Calculated properties

Calculations on layered hexagonal (held flat) BeO with Mg on 16.7% of the cation sites (stress-free, one quasi-random Be40Mg8O48 cell) with DFT-PBEsol (remark: not checked against measurements) yield an a of 2.823 Å and a lattice parameter c of 4.720 Å. Calculations on an ordered monolayer of the phosphonic acid C12H27O3P (R-PO(OH)2 → RPO3* + H2, R = dodecyl) on clean rhodium (111) surface (4.6 molecules per nm², 2 per cell) with rev-vdW-DF2 (remark: this kind of calculation missed its lab check; such changes were mostly too negative) yield a Φ_coated − Φ_uncoated of -1.15 eV. Calculations on gaseous Ir(OAc)2 (name: bis(acetato)iridium) with G0W0@ωB97X-D3(BJ)//ωB97X-D3(BJ) (remark: not checked against measurements) yield an E_B of occupied level 1 (numbered from the HOMO, degenerate levels grouped) of 8.1 eV, an E_B of occupied level 2 (numbered from the HOMO, degenerate levels grouped) of 8.1 eV, an E_B of occupied level 3 (numbered from the HOMO, degenerate levels grouped) of 8.6 eV, an E_B of occupied level 4 (numbered from the HOMO, degenerate levels grouped) of 8.8 eV, an E_B of occupied level 5 (numbered from the HOMO, degenerate levels grouped) of 9.0 eV and an E_B of occupied level 6 (numbered from the HOMO, degenerate levels grouped) of 9.2 eV. With DFT-HSE06, we obtain for the point defect Ni_i in rhombohedral BaTiO3 (remark: a lower state may be missing; less sure for a partly filled d or f shell; the host's gap is unsure; this method missed its lab check) an ε(+3/+2) − E_v of 0.77 eV, an E_c − ε(+3/+2) of 3.39 eV, an ε(+2/+1) − E_v of 2.82 eV, an E_c − ε(+2/+1) of 1.34 eV, an ε(+1/0) − E_v of 3.72 eV and an E_c − ε(+1/0) of 0.44 eV. With rev-vdW-DF2, we obtain for a supported Nb_3 cluster on bare MgO(100) (lowest form found, unreacted with the surface) (remark: the same calculation in r2SCAN+rVV10 missed its lab check; the program warned about an electronic state) a cohesive energy per atom of the adsorbed cluster, including its bonding to the surface, vs. free atoms (positive = bound) of 4.10 eV. Calculations on Ru(EtCp)(dmpd) adsorbed on Ru(0001) precovered with 7.5 CO per nm² (1.59 nm² cell, dmpd: 2,4-dimethylpentadienyl) with RPBE//rev-vdW-DF2 (remark: the same calculation in rev-vdW-DF2 missed its lab check on clean surfaces) yield a chemisorption or physisorption energy (negative if bound) of 2.11 eV and an adsorption energy relative to that on the clean surface (positive = destabilized) of 1.48 eV. Calculations on a thermal ALD recipe for Ni2Al3 that doses Ni(Me-amd)2 and then AlH(CH3)2 onto the Al-terminated Ni2Al3(10-11) substrate (doses: 10 Pa for 2 s then 100 Pa for 10 s, with 5 s purges, Me-amd: N,N'-dimethylacetamidinate) with a mean-field microkinetic model on RPBE//rev-vdW-DF2 (worse than guessing on published processes) (remark: this model missed its lab check; growth from the precursor alone may be false; the precursor already loosens a ligand as it lands; the model has no sink for the precursor's carbon, so any that stays limits growth; saturation is unsure, as dense layers rebuild the surface; growth, off the film's composition, with solid AlN favoured; the co-reactant alone keeps depositing its own metal) yield a net Al growth per cycle at 100 °C of 6.2 atoms/nm² and a net Ni growth per cycle at 100 °C of 2.1 atoms/nm². Calculations on the reaction O-H* + ZnCl2 → O-ZnCl* + HCl (first ligand exchange) on hydroxylated monoclinic HfO2(-111) surface bearing 2.3 terminal OH and 2.3 bridging OH per nm² (1.31 nm² cell) with r²SCAN+rVV10 yield a final length of the Zn-O bond formed in the reaction of 1.79 Å.